PBEsol gives Ba substituting for Ca in Ca2Rh3Pt [R-3m] (1 in 8) a density of states within about 0.4 eV of the Fermi level of 0.868 states/eV per atom.

r2SCAN+rVV10 gives Al$_5$InAs$_3$Sb$_3$ [P3m1, no. 156] a theoretical widest gap near the Fermi level of 0.209 eV and a theoretical gap between filled and empty levels of 0.209 eV.

HSE06 predicts that P substituting for S (next to 3 Sn) in WSn3S4Se4 [R3m] (1 in 8) has a substitution energy of 1.46 eV.

LDA predicts that the (010) surface of Pb4SnSe4Te [Cm] (8.7 Å film) has an electron affinity of 3.76 eV.

SCAN predicts that the (110) surface plane of AlInAsSb [Pmn2$_1$, no. 31] (11.2 Å thick film) has an ionization energy of 5.11 eV.

WC gives the (010) surface plane of Ag$_3$Cd$_2$BiO$_6$ (silver cadmium bismuth oxide) [C2/m, no. 12] (10.1 Å thick film) a surface energy of 0.62 J/m².

PBEsol predicts that a neutral Ag vacancy ($\mathrm{V_{Ag}}$) (14-fold site) in La-Ag-Al compound LaAg$_6$Al$_2$ [P4/mmm, no. 123] (simulation box of 36 atoms) has a density of states within about 0.4 eV of the Fermi level of 0.460 states/eV per atom.

HSE06 predicts that the (100) surface plane of AgLi$_2$AsS$_4$ [I$\bar{4}$2m, no. 121] (13.9 Å thick film) has an electron affinity of 4.44 eV.

HSE12+SOC predicts that the (110) surface plane of TiWCr$_2$N$_2$ (titanium tungsten chromium nitride) [P4mm, no. 99] (6.2 Å thick film) has a work function of 3.91 eV.

PBEsol predicts that the (10$\bar{1}$0) surface plane of Ti$_3$Zr$_3$SiAs$_2$ [P$\bar{6}$2m, no. 189] (12.0 Å thick film) has a work function of 3.67 eV.

MACE-MPA-0 (machine-learned potential) gives the Ta-Ni-Ga compound TaNi$_4$Ga [C2/m, no. 12] a shear modulus (Hill average) of 53.70 GPa, a Young's modulus (Hill average) of 146.5 GPa, a Poisson's ratio (Hill average) of 0.364, a longitudinal speed of sound in a polycrystal of 4.827 km/s, a transverse speed of sound in a polycrystal of 2.234 km/s and an elastic Debye temperature of 322.9 K.

HISS predicts that a neutral C interstitial in SnGe2C [P-6m2] (32-atom cell) has a theoretical gap between filled and empty levels of 0.000 eV.

PBEsol predicts that Te substituting for Al in Sr2AlNbO6 [Fm-3m] (1 in 4) has a substitution energy of 9.17 eV.

HISS predicts that the (11$\bar{2}$0) surface plane of YInSe$_2$ (yttrium indium selenide) [R3m, no. 160] (8.1 Å thick film) has a theoretical band gap of 2.24 eV.

PET-MAD-S 1.6 (machine-learned potential) predicts that a neutral Ga vacancy ($\mathrm{V_{Ga}}$) (site 3 of 4) in Y-Zr-Ga compound YZr$_2$Ga$_9$ [P4/mmm, no. 123] (pure-element reservoirs, 24-atom supercell) has a formation energy of 0.68 eV.

HSE06 gives the (11$\bar{2}$0) surface plane of Ca-Au-Ag-Al compound CaAu$_2$AgAl$_2$ [P$\bar{3}$m1, no. 164] (8.9 Å thick film) (remark: doubtful: it includes the strain energy of another functional's geometry) a surface energy of 1.02 J/m².